formula	space group	system	theory	remark	result
cubic NiCo3	#223	double counting: fixed, bands: pbesol, kelvin: 600	PBEsol+DMFT at 600 K with a fixed double counting, paramagnetic	-	gap in the paramagnetic DMFT spectral function 0.0 eV; mass enhancement m*/m from DFT+DMFT 2.54; Sommerfeld coefficient γ per formula unit from DMFT 98.3 mJ/(mol K²); maximum persistent local magnetic moment along one axis in the paramagnetic state (DMFT) 1.01 μ_B; largest DMFT instantaneous on-site magnetic moment (z component) 1.67 μ_B
Ag3NiNbO5	P-1	-	r2SCAN+U	-	volume 13.6 Å3/atom
rhombohedral SnZn3Se5	#160	-	r2SCAN+rVV10	-	E_form -0.66 eV per atom
Fe11O16	Pm	-	HSE	-	E_form -1.69 eV per atom
NiSb3O6	P1	-	r2SCAN+U+rVV10	-	ρ 5.54 g/cm3; E_hull (compound itself excluded from the hull) 140 meV atom⁻¹
orthorhombic Sn3In2RuNb	#64	-	r²SCAN	-	volume 22.2 Å3/atom
orthorhombic Ga2Co3Fe3	#38	-	r²SCAN	-	maximum atomic magnetic moment μ_max 2.98 μ_B; magnetization 1.68 T; Fermi-level spin polarization magnitude 44 %; E(lowest non-FM order) − E(FM) 163 meV per magnetic atom
tetragonal Be2Rh3Li14H11	#107	-	r²SCAN	the magnetic order is undecided	maximum atomic magnetic moment μ_max 0.06 μ_B; magnetization 0.01 T; Fermi-level spin polarization magnitude 4 %; E(lowest non-FM order) − E(FM) 1 meV per magnetic atom
monoclinic yttrium cobaltite (YCoO3)	#9	-	r²SCAN	the magnetic order is undecided	maximum atomic magnetic moment μ_max 1.69 μ_B; magnetization 0.00 T; E(lowest non-FM order) − E(FM) -228 meV per magnetic atom
tetragonal gallium (Ga)	#94	no spin	r²SCAN	-	E_form 0.01 eV per atom
orthorhombic TiInN2	#33	-	r²SCAN	-	total magnetic moment per atom 0.00 μB/atom
Y2TaTe5	Pnma	-	r2SCAN+rVV10	-	ρ 7.37 g/cm3; E_hull (compound itself excluded from the hull) 133 meV atom⁻¹; cohesive energy Ec 4.77 eV per atom; electronic density of states at the Fermi level N(EF) 0.07 per eV per atom
monoclinic MoHf5N6	#12	-	r²SCAN	-	B0 284 GPa
triclinic Au4Ag2Ra	#2	-	r²SCAN	-	volume 22.8 Å3/atom
ZnHfRuO6	P-421m	-	r2SCAN+rVV10	-	calculated band gap 0.00 eV
rhombohedral Ca2Si3S	#166	compare: mixture	LDA against the same mixture relaxed again	-	LDA energy relative to the mixture of competing phases 26 meV atom⁻¹
SiP2O7	R-3	-	r²SCAN	-	E_form -2.50 eV per atom
Co2O(PO4)	C2/c	-	r2SCAN+U	-	volume 10.8 Å3/atom
tetragonal Ni3Ti2ZrAs	#129	-	r²SCAN	the magnetic order is undecided	maximum atomic magnetic moment μ_max 0.62 μ_B; magnetization 0.10 T; Fermi-level spin polarization magnitude 13 %; E(lowest non-FM order) − E(FM) 0.0 meV per magnetic atom
orthorhombic GaTi4N2	#63	-	r²SCAN	-	B0 195 GPa
rhombohedral Cr5C2Se	#166	-	r²SCAN	-	maximum atomic magnetic moment μ_max 3.67 μ_B; magnetization 0.00 T; Fermi-level spin polarization magnitude 0.00 %
hexagonal Ni10LaCa	#191	-	r²SCAN	-	E_form -0.16 eV per atom
orthorhombic Ga2InMn4Hf2C3	#63	-	r²SCAN	-	B0 107 GPa
Hf2N2Te	Cmc21	-	HSE	-	total magnetic moment per atom 0.00 μB/atom